First-principles data

Within r2SCAN+rVV10, tricarbonyl(trimethylenemethane)ruthenium adsorbed on a full inhibitor layer of (dimethylamino)trimethylsilane (bound by SiMe3(NMe2) → SiC5H14N* + ½ H2; 2.0 per nm²) on bare Mo(110) (1.54 nm² cell) (remark: it binds more strongly between the inhibitors; its electronic state is in doubt) is found to have a shortest O–H distance between the molecule and an inhibitor (O in the molecule, H in the inhibitor) of 2.46 Å, a vertical distance of the precursor's Ru above the undisturbed layer's highest heavy atom of 1.9 Å and a net QTAIM (Bader) charge of the adsorbed species of -0.03 e.
Within r2SCAN+rVV10, tetrakis(tert-butoxo)hafnium adsorbed on a full inhibitor layer of aniline (bound by aniline → C6H6N* + ½ H2; 1.9 per nm²) on pristine Ru(0001) (in-plane cell area 1.57 nm²) is found to have a shortest O–H distance between the molecule and an inhibitor (O in the molecule, H in the inhibitor) of 2.19 Å, a shortest Hf–N distance between the molecule and an inhibitor (Hf in the molecule, N in the inhibitor) of 2.41 Å, a vertical distance of the precursor's Hf above the undisturbed layer's highest heavy atom of 2.4 Å and a net QTAIM (Bader) charge of the adsorbed species of -0.08 e.
Mo(CO)6 adsorbed on a full inhibitor layer of 1-hexyne (bound by BuCCH → C6H9* + ½ H2; 5.4 per nm²) on pristine W(110) (in-plane cell area 1.48 nm²) was studied in r2SCAN+rVV10, where its shortest O–H distance between the molecule and an inhibitor (O in the molecule, H in the inhibitor) equals 2.48 Å, its vertical distance of the precursor's Mo above the undisturbed layer's highest heavy atom equals 2.4 Å and its net QTAIM (Bader) charge of the adsorbed species equals -0.03 e.